Calculated properties

amorphous Al$_2$O$_3$ with a surface fluorine density of 7.2 nm⁻², F atom (bonded to Mo, and to Al of the surface) of intact adsorbed MoF6, at a coverage of 0.90/nm² by r2SCAN on r2SCAN+rVV10 geometries (remark: one small patch, and a learned potential made the glass; the surface is metastable, as it has a lower form; at best metastable, as a reacted form is lower) => ground-state q$_{Bader}$(F) -0.71 e
Cu7Cd4As in Pnnm, r2SCAN structure, axes c < a < b by HSE06 => (ρ₀λ)_a, constant mean free path 20.5 ×10⁻¹⁶ Ω m², ρ₀λ product along b (constant mean free path approximation) 17.3 ×10⁻¹⁶ Ω m², product of bulk resistivity and electron mean free path for current along c, with constant mean free path 17.8 ×10⁻¹⁶ Ω m², ratio λ/⟨σ⟩ of mean free path to direction-averaged conductivity (constant λ) 18.4 ×10⁻¹⁶ Ω m²
clean Mo(110) surface, reaction MoOCl4 → MoOCl3* + Cl* at a full inhibitor layer of pyridine (bound by pyridine → C5H4N* + ½ H2; 4.6 per nm²), A = 1.54 nm², P = 10 Pa by transition-state theory on rev-vdW-DF2//r2SCAN+rVV10 (remark: not checked against measurements; a higher saddle may lie on the way; each molecule is taken to wait as the bound ion; from a constrained structure, not a true saddle; the top may be a constrained point on the way into the layer; with estimated vibrations) => log10(k$_{rev}$/s⁻¹) at 400 °C -0.6
gas-phase ion-pair formation e⁻ + Sb(vinyl)Cl2 → SbCl2⁻ + C2H3⁺ + e⁻ by B2GP-PLYP-D3(BJ)//ωB97X-D3(BJ) (remark: not checked against measurements; a ground state's spin is unsure) => thermochemical onset at 0 K 9.59 eV
amorphous In-Ga-Zn oxide (In:Ga:Zn = 3:1:1), metal with a share of the trapped electrons at an O vacancy (charge 0) by r2SCAN ΔSCF (remark: not checked against measurements; a learned potential made the glass; some sites may ionize in a larger cell) => average Ga 2p chemical shift at 6 gallium sites from the mean gallium binding energy in the defect-free film -0.21 eV, lowest Ga 2p chemical shift from the mean gallium binding energy in the defect-free film (6 sites where the atom is gallium) -0.51 eV, Ga 2p BE shift vs. the defect-free film's Ga mean (highest of 6 sites occupied by Ga) 0.42 eV, 1σ scatter in ΔE$_B$(Ga 2p) over 6 sites where the atom is Ga 0.36 eV
B2 YTl, r2SCAN-relaxed structure by GGA-PBEsol => Fermi velocity averaged over the Fermi surface 6.55 ×10⁵ m/s
clean NiAl(110), surface Ni atom (bonded to 6 Al and 4 Ni, and to C of the adsorbate; level with the adsorbate-free surface's top heavy atom) beside reacted Ni(CO)4 (split into C3NiO3 (on Al and Ni) and CO (on Ni)), at a coverage of 1.08/nm² by r2SCAN on r2SCAN+rVV10 geometries (remark: other products may be lower) => ground-state q$_{Bader}$(Ni) -1.27 e, Ni Bader charge (core-hole state, incl. hole charge) -0.58 e
amorphous phase of In-Ga-Zn-O with 1:3:2 cation stoichiometry, O atom (bonded to 1 In, 1 Ga and 1 Zn; 2.78 Å from the defect) at an O vacancy (charge 0; the missing O was bonded to 1 Ga and 3 Zn; nearest metals Zn at 1.4 Å, Ga at 1.6 Å, Zn at 2.0 Å, Zn at 2.0 Å and Ga at 3.1 Å) by r²SCAN (remark: not checked against measurements; a learned potential made the glass; with the core hole its sign may differ) => O 1s binding energy shift in the initial-state approximation, relative to the O mean in the pristine film -0.77 eV, initial-state oxygen 1s core-electron binding energy minus that of the same atom without the defect -0.14 eV
clean RuAl(110), surface Ru atom (bonded to 6 Al and 4 Ru, and to C of the adsorbate; 0.1 Å above the adsorbate-free surface's top heavy atom; one of 2 alike) beside reacted Mo(CO)6 (split into C5MoO5 (on Al and Ru) and CO (on Al and Ru)), at a coverage of 1.00/nm² by RPBE ΔSCF on r2SCAN+rVV10 geometries (remark: its lab check passed, but had no case like this; its calibration, in a metal, may not carry over; other products may be lower) => BE(Ru 3d5/2) relative to the Fermi edge with single-line experimental calibration 278.74 eV
antiperovskite Ca3AuN, relaxed using the r2SCAN functional by GGA-PBEsol => Sharvin conductance per unit area through the (001) plane 0.295 ×10¹⁵ S/m², Sharvin conductance per unit area through the (110) plane 0.348 ×10¹⁵ S/m², Sharvin conductance per unit area through the (111) plane 0.371 ×10¹⁵ S/m²
WOCl4 + H2O → W(OH)2Cl4 (addition, gas phase) by ωB97X-D3(BJ) => S(products) − S(reactants) at 298 K and 1 bar -144.3 J/(mol K), change in zero-point energy on reaction 6.8 kJ/mol
OH-terminated amorphous TiO$_2$ (4.1 OH nm⁻²), reaction O-H* + SiMe2(NMe2)2 → O-SiMe2(NMe2)* + HNMe2 (SiMe2(NMe2)2 = bis(dimethylamino)dimethylsilane), A = 1.46 nm², P = 10 Pa by transition-state theory on HSE06-D3(BJ)//r2SCAN+rVV10 (remark: r2SCAN+rVV10 missed its lab check on sticking probabilities; one patch of a glass that a learned potential made; the saddle may be that of another motion) => log10 of net reaction events per site per second at 150 °C, disregarding competing reactions 4.3, log10 of net reaction events per site per second at 250 °C, disregarding competing reactions 3.4, log10 of net reaction events per site per second at 350 °C, disregarding competing reactions 2.0, log10 of net reaction events per site per second at 450 °C, disregarding competing reactions 1.1
a-InGaZnO$_4$ model prepared by cooling at 270 K/ps, Ga atom (bonded to 5 O at 1.83 to 2.03 Å), quenched, defect-free, sample ID 1 by LAK on r2SCAN geometries (remark: such values missed their lab check; a learned potential made the glass) => ⁷¹Ga quadrupole coupling constant (C_Q) -9.5 MHz
Ru(0001) with its terrace covered by 4.0 Cl per nm², etch step *RuCl2 + *Cl → RuCl3(g) (the Ru is an adatom, and takes Cl from the terrace), 1.01 nm^2 surface supercell by r2SCAN+rVV10 (remark: not checked against measurements; a structure isn't fully relaxed) => ΔE$_{reaction}$ (product adsorbed, most stable form found) 0.98 eV
disilicon dinitride oxide in Cmc2$_1$, pair made of N on the O site and F substituting for O, charge 0, atom: Si with 4 N at 1.62 to 1.79 Å, 1.6 Å from the defect by HSE06 ΔSCF on r2SCAN geometries (remark: such values missed their lab check; the frozen core may make Si's shifts 10 to 20% too large) => Si 2p core-level shift relative to the perfect crystal -1.24 eV
gas-phase dissociative electron attachment e⁻ + Ni(CO)3(NCMe) → Ni(CO)2(NCMe)⁻ + CO, NCMe: acetonitrile by r2SCAN-D4//ωB97X-D3(BJ) (remark: not checked against measurements) => thermochemical onset at 0 K 0.68 eV
interstitial O near the interface of amorphous SiO2 on amorphous InGaZnO4, 1.6 Å into the amorphous SiO2 from interface 2, bonded to 2 O at charge +2, bonded to 2 Si at charge -2 by HSE06 (remark: one site in one model; not converged with the cell's size; its depth differs with its charge; this method missed its lab check) => U_eff = E(q+1) + E(q−1) − 2E(q) at q = +1 0.22 eV
wurtzite AlN with Hf on 6.25% of the cation sites and compensating vacancies on 2.08% of the cation sites, (0001) film at +2% biaxial strain, one quasi-random Al44Hf3N48 cell by LDA (remark: not checked against measurements) => a 3.185 Å, c-axis lattice constant 4.882 Å
gas-phase reaction cyclo[C(CH2CH3)CH2CH2CHCHCH] → cyclo[C(CHCH3)CH2CHCHCHCH] + H2 by CCSD(T)//PBE0-D3(BJ) (remark: not checked against measurements) => enthalpy change for the reaction at 298 K 104.8 kJ/mol
hydroxylated monoclinic HfO$_2$ (001) facet with 7.6 μ-OH groups per nm², Si atom (in C3H9Si; bonded to 3 C, and to O of the surface) of reacted SiMe3Cl (split into C3H9Si (on O) and Cl (on Hf)), at a coverage of 0.95/nm² by r2SCAN+rVV10 (remark: other products may be lower) => min. Si-C bond distance 1.87 Å, distance from Si to its farthest bonded C neighbor 1.88 Å, interatomic distance of the Si-O bond (adsorbate to substrate) 1.71 Å, perpendicular height above the outermost heavy atom of the adsorbate-free substrate 1.6 Å
alpha-quartz SiO2 in P3221, As on Si's site next to interstitial F, charge -1, spin 1/2, about C1 symmetry, nucleus: Si with 4 O at 1.59 to 1.63 Å, 3.04 Å from the atom with the most spin by PBEsol on HSE06 geometries (remark: this charge is never the stable one) => Voronoi spin population of the atom 0.003 electrons
LaCl$_2$⁺ formation from gas-phase LaCl$_2$Br (e⁻ + LaCl$_2$Br → LaCl$_2$⁺ + Br + 2e⁻) by ωB97M-V//ωB97X-D3(BJ) (remark: not checked against measurements) => thermochemical onset at 0 K 10.54 eV
the reaction CH3CCH* → CH2CCH* + H* on N/Ti-terminated TiN(100) by rev-vdW-DF2 (remark: not checked against measurements) => reaction energy with each species adsorbed separately 0.16 eV
As substituting for Si at the coincidence interface of C54 TiSi2(001) with Ta-terminated WC-type TaN(0001), one solute atom per 1.38 nm², matched at 7:19 surface cells, rotated by 4.2°, TaN strained by -1.2% and -1.8%, with a the shortest axis and c the longest by GGA-PBEsol (remark: the same calculation in r2SCAN missed its lab check; an idealized interface, with no sites tried inside the TaN; the conductor would break within itself first) => free-surface minus interface segregation energy per solute atom (Rice-Wang, negative = embrittling), with the solute on the TaN fracture surface -1.03 eV